Simulation summary

r2SCAN+rVV10 gives the reaction O-Zr(NMe2)3* + H2O → O-Zr(NMe2)2(OH)* + HNMe2 (co-reactant's ligand exchange; following O-H* + Zr(NMe2)4 → O-Zr(NMe2)3* + HNMe2; the grafted Zr is bonded to two O and one OH of the surface) on a-Ta₂O₅ with 4.7 OH/nm² (A = 1.27 nm² per surface cell) (remark: not checked against measurements; one patch of a glass that a learned potential made; other bonds change too; the reference surface relaxed to a lower form; the starting fragment isn't quite the equation's) an energy of reaction between isolated reactants and isolated products of -0.92 eV, a reaction energy excluding product desorption (separated reactants to adsorbed products) of -1.80 eV and an E_des (product) of 0.88 eV.
HSE06-D3(BJ)//r2SCAN+rVV10 gives the ligand transfer F* + AlCl(CH3)2 → Cl* + AlF(CH3)2, which hands Cl to a top Zn atom (originally bonded to 5 F; already with 1 Cl in place of as many F) on (110) facet of ZnF₂ (surface area of 1.65 nm² per cell) (remark: not checked against measurements) a reaction energy from the separated reactants to the separated products, in the surface's lowest form found of -0.53 eV.
rev-vdW-DF2 on r2SCAN+rVV10 geometries gives the reaction La-O + NH3 → La-NH2 + H-O of one molecule with one La-O bond in La₂Si₂O₇ (amorphous) (minimum over the sampled bonds of this type) (remark: the same calculation in r2SCAN+rVV10 missed its lab check on reaction energies; a learned potential made the glass; the search is unsure in glasses with a metal; the attacked bond doesn't fully break) a ΔE_rxn (vs. free molecule + empty glass, negative = favourable) of -0.31 eV.
rev-vdW-DF2 on r2SCAN+rVV10 geometries gives the reaction Si-N + HBr → Si-Br + H-N of one molecule with one Si-N bond in Hf₂Si₂O₅N₂ (amorphous) (mean of representative bonds, n = 3) (remark: the same calculation in r2SCAN+rVV10 missed its lab check on reaction energies; a learned potential made the glass; the search is unsure in glasses with a metal; many such bonds gave no path; at some sites the attacked bond doesn't fully break) a ΔE_rxn (vs. free molecule + empty glass, negative = favourable) of 0.65 eV.